transition-state theory on optB88-vdW//r2SCAN+rVV10 predicts that the reaction O-H* + MoCl5 → O-MoCl4* + HCl at a full inhibitor layer of benzotriazole (bound by benzotriazole + OH* → C6H4N3* + H2O; 2.1 per nm²), less one molecule per cell, on amorphous SiO2 with 4.1 OH per nm² (1.45 nm² cell, gas at 10 Pa) (remark: not checked against measurements; one patch of a glass that a learned potential made; the reference layer relaxed to a lower form; the slab has a lower form; with estimated vibrations) has an Arrhenius activation energy of the reaction from the adsorbed state at 400 °C of 0.80 eV, a log10 of the surface reaction rate constant relative to the adsorbed state, k in s⁻¹, T = 400 °C of 7.2, a log10 kr (reverse reaction, kr in s⁻¹) at 400 °C of 10.6, an activation energy from the local Arrhenius slope for gaseous product desorption at 400 °C of 0.19 eV, a lg(k_des/s⁻¹) for gaseous product desorption, T = 400 °C of 12.9 and a log10 of the reaction probability per surface collision at 400 °C of -2.5.

r2SCAN+rVV10 predicts that a surface N atom (bonded to H and Si, and to Hf of the adsorbate; accepting an H bond from N; 0.1 Å above the adsorbate-free surface's top heavy atom) beside the adsorbed product of the step N-Hf(NH2)(NEtMe)2* + NH3 → N-Hf(NH2)2(NEtMe)* + HNEtMe (earlier: Hf(NEtMe)4 binds at N-H and loses NEtMe as HNEtMe, then NH3 replaces the grafted group's NEtMe with NH2, releasing HNEtMe) on β-Si3N4(0001) with 6.0 NH2 and 6.0 NH per nm² (coverage 0.67 per nm²) (remark: the product may have lower forms) has a N-H bond distance of 1.01 Å, a N-Si bond distance of 1.70 Å, a r(N_surf–Hf_ads) of 2.12 Å and a H···A distance as acceptor A in N–H···A of 2.26 Å.

HSE06 on r2SCAN geometries predicts that a Ga atom (bonded to 4 O at 1.83 to 1.89 Å) (the lower in coupling of 2 such) in non-crystalline InGaZnO₄ formed by cooling at 270 kelvin per picosecond (defect-free, quenched sample 4) (remark: such values missed their lab check; a learned potential made the glass) has a ⁷¹Ga quadrupolar coupling constant C_Q of 11.5 MHz.

HSE predicts that Br on N's site in free-standing monolayer h-BN (remark: such sites, shapes and spins missed their lab check) has a net spin magnetic moment (q = 0) of 0.0 μB, a nearest-neighbour Br–B distance in charge state 0 of 1.99 Å, a q_Bader(Br), charge state 0 of -0.63 e, a net spin magnetic moment (q = -1) of 1 μB, a nearest-neighbour Br–B distance in charge state -1 of 2.06 Å and a q_Bader(Br), charge state -1 of -0.66 e.

rev-vdW-DF2 gives an ordered monolayer of the sulfonic acid C8H18O3S (R-SO3H → RSO3* + ½ H2, R = octyl) on bare Ru(0001) surface (3.17 molecules per nm², 1 per cell) (remark: this kind of calculation missed its lab check; such tilts were far too large) a tilt angle of the tails relative to the surface normal of 52 degrees.

r2SCAN-D4/SMD//B3LYP-D4 predicts that the aqueous cleavage of the Si-N bond of Si(NH2)F2-NH2 (a cluster model of silicon nitride) by H3PO4 (3 further explicit waters, etchant at 1 mol/L, associative path) (remark: this method missed its lab check; the change with temperature is unreliable; ωB97M-V's Si-N barriers are far below those from measured etch rates) has a log10 of the reaction rate per bond in 1/s from the Eyring equation at 80 °C with 1 M etchant of 4.6 and a log10 of the reaction rate per bond in 1/s from the Eyring equation at 160 °C with 1 M etchant of 6.4.

vdW-DF2 gives Hf(OtBu)4 adsorbed on Mo(110), with half a layer of O in threefold hollows (2×1) (coverage 0.55 per nm², reacted: split into HfC12H27O3 (on O) and C4H9O (on Mo), 1 Hf-O bond opened) (remark: not checked against measurements; other products may be lower) a reactive adsorption energy from the gas (negative if exothermic) of -2.33 eV.

HSE06-D3(BJ)//r2SCAN+rVV10 with a ωB97M-V cluster correction predicts that the etch step (*Si)3Si• + BCl3(g) → (*Si)3SiCl + BCl2(g) (the dangling bond taking Cl from BCl3) on (111) surface of silicon with every outermost atom terminated by a single hydrogen atom (1.15 nm² cell) (remark: not checked against measurements) has a reaction energy from separated reactants to separated products of 0.84 eV, a reaction energy from separated reactants to adsorbed products of 0.58 eV and a desorption energy E_des of the volatile product of 0.26 eV.

rev-vdW-DF2 predicts that the elementary step NH₂* → NH* + H* on NH-precovered Ir(111) (7.8 NH/nm²) (1.03 nm² cell) (remark: this method missed its lab check on clean surfaces' barriers; the barrier may be far too high, as the path may not begin at the reactant's lowest pose; the layer rearranges into a higher form than its reference, and a lower one may exist; the barrier may be too low, as DFT didn't follow the whole path) has a forward barrier Ea,fwd, referenced to the adsorbed reactant of 1.69 eV, a reverse activation barrier from the separately adsorbed products of 1.31 eV and a transition-state destabilization relative to the clean surface, both energies referenced to the gas (positive = less stable) of 1.33 eV.

transition-state theory on rev-vdW-DF2//r2SCAN+rVV10 gives the reaction AsH2C(CH3)3(g) → AsHC(CH3)3* + H* (dissociative adsorption) at the two atoms of one dimer (bare Ge and bare Ge) on clean Ge(001)-(2×1) (2.56 nm² cell) (remark: r2SCAN+rVV10 missed its lab check on barriers) a log10(k/s⁻¹) from the adsorbed state at 300 °C of 7.1, a log10(k/s⁻¹) from the adsorbed state at 400 °C of 7.9 and a log10(k/s⁻¹) from the adsorbed state at 500 °C of 8.5.

r2SCAN ΔSCF on r2SCAN+rVV10 geometries gives a Cl atom (bonded to Hf of the surface; accepting an H bond from O) of reacted HCl (split into Cl (on Hf) and H (on O)) on clean m-HfO₂(001) (coverage 0.95 per nm²) (remark: its lab check passed, but had no case like this; the surface is metastable, as it has a lower form; other products may be lower) a binding energy Eb of the chlorine 2p3/2 level with respect to the vacuum level of the surface without adsorbates (calibrated to one measured line) of 204.44 eV.

ωB97M-V//ωB97X-D3(BJ) gives the gas-phase dissociation TaF5(NMe3)⁻ → TaF5⁻ + NMe3 (remark: not checked against measurements) an E_diss at 0 K of 0.80 eV.

LAK on r2SCAN geometries gives an O atom (bonded to 1 In, 1 Ga and 2 Zn at 1.89 to 2.20 Å) in amorphous In-Ga-Zn-O (In:Ga:Zn = 2:1:3) (defect-free, quenched sample 1) (remark: such values missed their lab check; a learned potential made the glass; the sign means little, as η is near 1) a ¹⁷O quadrupole coupling C_Q (eQV_zz/h) of 1.36 MHz.

GGA-PBEsol predicts that pseudomorphic Ir on clean TaC(100) (remark: the same calculation in r2SCAN+rVV10 missed its lab check on wetting) has a wetting energy per atom for monolayer 1 (relative to unstrained bulk metal, negative if wetting is favorable) of 1.03 eV, an incremental formation energy per atom of layer 2 vs. unstrained bulk metal of 0.78 eV, an incremental formation energy per atom of layer 3 vs. unstrained bulk metal of 0.13 eV, an energy per unit area to cover the bare substrate with one monolayer taken from the bulk metal of 1.66 J/m^2 and a binding energy per atom of the first monolayer relative to free atoms (positive = bound) of 7.35 eV.

CCSD(T)//ωB97X-D3(BJ) gives the gas-phase dissociation MoCp(NH2) → Mo(NH2) + Cp (remark: not checked against measurements; a structure keeps a stray imaginary mode) a bond dissociation energy at 0 K of 4.05 eV.

r2SCAN+rVV10 with PBEsol's Born charges and ε∞ predicts that perovskite-structured SrHfO₃ ((110) film at 0% biaxial strain, space group P-1, pseudocubic axes a ≤ b, single domain at 0 K and fixed strain) (remark: not checked against measurements) has a secant permittivity along the film normal between ±1 MV/cm of 27.8, a through-thickness polarization induced by a 1 MV/cm field of 2.38 μC/cm² and an energy-storage density W at 1 MV/cm normal to the film of 1.19 J/cm³.

transition-state theory on HSE06-D3(BJ)//r2SCAN+rVV10 predicts that the reaction O-H* + Ru(PhEt)(Et-chd) → O-Ru(PhEt)(Et-chd·H)* (Ru(PhEt)(Et-chd) = (1-ethyl-1,4-cyclohexadiene)(ethylbenzene)ruthenium) on hydroxylated monoclinic ZrO2(-111), with 4.5 bridging OH per nm² (1.33 nm² cell, gas at 10 Pa) (remark: r2SCAN+rVV10 missed its lab check on sticking probabilities; a lower path may exist; the product can fall back, so it assumes a further step that takes 1 s; with estimated vibrations) has a log10 of the net rate per site in s⁻¹ at 150 °C, for this reaction in the absence of competing ones of -13.0, a log10 of the net rate per site in s⁻¹ at 250 °C, for this reaction in the absence of competing ones of -12.8, a log10 of the net rate per site in s⁻¹ at 350 °C, for this reaction in the absence of competing ones of -13.2 and a log10 of the net rate per site in s⁻¹ at 450 °C, for this reaction in the absence of competing ones of -13.5.

RPBE on rescaled r2SCAN geometries gives the Zr_Cu + H_i defect complex in Cu in Fm3̄m, no. 225 (108-site supercell, 4.07 Å apart, sharing 1 host neighbour, H beside 6 Cu) (remark: not checked against measurements) a binding energy of the complex (positive if association is favoured) of 0.032 eV.

r2SCAN+rVV10 gives an O atom (bonded to C, and to Al of the surface) of intact adsorbed EtCOOH on bare NiAl(110) (coverage 1.08 per nm²) an O-C bond distance of 1.24 Å, an O–Al bond length to the surface of 1.92 Å and a Δz above the uppermost heavy atom of the adsorbate-free surface of 2.1 Å.

r²SCAN predicts that the Σ9 (114)[1-10] symmetric tilt grain boundary in fcc Rh (remark: not checked against measurements) has a work of separation into two free surfaces of 4.35 J/m^2.

r²SCAN predicts that K on Si's site in 3C-SiC in F-43m has a Bader charge of the K atom in charge state 0 of 0.68 e and a Bader charge of the K atom in charge state -1 of 0.66 e.

a collision-limit estimate on r2SCAN-D4//PBE0-D3(BJ) predicts that the gas-phase reaction SiI(OMe)3 → Si(OMe)3 + I (remark: not checked against measurements) has a log10 k∞ (s⁻¹), upper bound, 200 °C of -19.4, a log10 k∞ (s⁻¹), upper bound, 300 °C of -13.1 and a log10 k∞ (s⁻¹), upper bound, 400 °C of -8.6.

harmonic transition-state theory on optB88-vdW//rev-vdW-DF2 predicts that the loss of one H atom from adsorbed CH₃CHCH to the Al/Ir-terminated IrAl(110) surface, leaving CH₃CCH* and H* (remark: the same calculation in rev-vdW-DF2 missed its lab check on barriers) has a log10(kf/s⁻¹) at 200 °C of 8.7, a log10(kf/s⁻¹) at 300 °C of 9.5, a log10(kf/s⁻¹) at 400 °C of 10.0 and a log10 of the backward rate constant in site⁻¹ s⁻¹ at 300 °C and unit coverages of 2.9.